| compound | space group | method | result |
|---|---|---|---|
| RhBa6F | C2/m | r²SCAN+rVV10 | plasma frequency 2.03 eV; rms Fermi velocity 3.31 ×10⁵ m/s; resistivity times mean free path 41.6 ×10⁻¹⁶ Ω m²; lowest plasma frequency 1.89 eV; highest plasma frequency 2.28 eV; resistivity times mean free path along best axis 33.9 ×10⁻¹⁶ Ω m² |
| Ga2AuAg5 | Immm | r2SCAN meta-GGA | plasma frequency 7.20 eV; rms Fermi velocity 11.2 ×10⁵ m/s; resistivity times mean free path 11.2 ×10⁻¹⁶ Ω m²; lowest plasma frequency 6.66 eV; highest plasma frequency 7.52 eV; resistivity times mean free path along best axis 10.5 ×10⁻¹⁶ Ω m² |
| RuTiHf | Imma | r2SCAN meta-GGA | plasma frequency 2.96 eV; rms Fermi velocity 2.55 ×10⁵ m/s; resistivity times mean free path 16.3 ×10⁻¹⁶ Ω m²; lowest plasma frequency 2.62 eV; highest plasma frequency 3.31 eV; resistivity times mean free path along best axis 13.6 ×10⁻¹⁶ Ω m² |
| ordered Zr0.5Ti0.5Cu | Fm-3m | r2SCAN meta-GGA | plasma frequency 3.84 eV; rms Fermi velocity 4.31 ×10⁵ m/s; resistivity times mean free path 15.6 ×10⁻¹⁶ Ω m²; spin polarisation of current -60 % |
| W3Ti | P4/mmm | r2SCAN meta-GGA | plasma frequency 7.12 eV; rms Fermi velocity 6.03 ×10⁵ m/s; resistivity times mean free path 6.46 ×10⁻¹⁶ Ω m²; lowest plasma frequency 7.10 eV; highest plasma frequency 7.16 eV; resistivity times mean free path along best axis 6.31 ×10⁻¹⁶ Ω m² |
| Mn3Se2S2 | P-1 | r2SCAN meta-GGA | plasma frequency 1.21 eV; rms Fermi velocity 2.88 ×10⁵ m/s; resistivity times mean free path 103 ×10⁻¹⁶ Ω m²; lowest plasma frequency 0.77 eV; highest plasma frequency 1.65 eV; resistivity times mean free path along best axis 65.6 ×10⁻¹⁶ Ω m² |
| Mg2Rh4AlSn | P4/mmm | r2SCAN meta-GGA | plasma frequency 4.64 eV; rms Fermi velocity 7.62 ×10⁵ m/s; resistivity times mean free path 20.7 ×10⁻¹⁶ Ω m²; lowest plasma frequency 4.54 eV; highest plasma frequency 4.70 eV; resistivity times mean free path along best axis 20.4 ×10⁻¹⁶ Ω m² |
| Au2GeP2 | C2/m | r2SCAN meta-GGA | plasma frequency 3.01 eV; rms Fermi velocity 4.71 ×10⁵ m/s; resistivity times mean free path 28.2 ×10⁻¹⁶ Ω m²; lowest plasma frequency 2.59 eV; highest plasma frequency 3.61 eV; resistivity times mean free path along best axis 20.1 ×10⁻¹⁶ Ω m² |
| CuCoZrHf | Amm2 | r2SCAN meta-GGA | plasma frequency 2.66 eV; rms Fermi velocity 2.73 ×10⁵ m/s; resistivity times mean free path 20.5 ×10⁻¹⁶ Ω m²; lowest plasma frequency 2.45 eV; highest plasma frequency 2.80 eV; resistivity times mean free path along best axis 18.8 ×10⁻¹⁶ Ω m² |
| IrMg2BaGe | P4/mmm | r2SCAN meta-GGA | plasma frequency 2.80 eV; rms Fermi velocity 4.19 ×10⁵ m/s; resistivity times mean free path 28.4 ×10⁻¹⁶ Ω m²; lowest plasma frequency 2.43 eV; highest plasma frequency 3.42 eV; resistivity times mean free path along best axis 20.4 ×10⁻¹⁶ Ω m² |
| TaBaS3 | Pm-3m | r2SCAN meta-GGA | plasma frequency 4.28 eV; rms Fermi velocity 8.01 ×10⁵ m/s; resistivity times mean free path 21.5 ×10⁻¹⁶ Ω m² |
| Al2PdRu | Fm-3m | r2SCAN meta-GGA | plasma frequency 4.99 eV; rms Fermi velocity 5.96 ×10⁵ m/s; resistivity times mean free path 14.6 ×10⁻¹⁶ Ω m² |